LAK gives a Pb_Si center in Pd₄SiP (Fddd, No. 70) (substitution level 1/4) a density of states within about 0.4 eV of the Fermi level of 0.478 states/eV per atom.